{"compound": "the reaction CH3NC* + O* → CH2NC* + OH* on Ru(0001)", "method": "harmonic transition-state theory on optB88-vdW//rev-vdW-DF2", "remark": "the same calculation in rev-vdW-DF2 missed its lab check on barriers", "log10 of the forward rate constant in site⁻¹ s⁻¹ at 200 °C and unit coverages": -1.2, "log10 of the forward rate constant in site⁻¹ s⁻¹ at 300 °C and unit coverages": 1.1, "log10 of the forward rate constant in site⁻¹ s⁻¹ at 400 °C and unit coverages": 2.8, "log10(k_rev/s⁻¹) at 300 °C, per site at unit coverages": 7.6}
{"compound": "CH3NH2 adsorbed on Al/Sc-terminated Al3Sc(111)", "method": "rev-vdW-DF2", "remark": "this method missed its lab check", "adsorption energy E_ads (negative = bound) [eV]": -1.16, "ΔE_form with CH₄, NH₃ and H₂ gases as the energy reference [eV]": -0.12}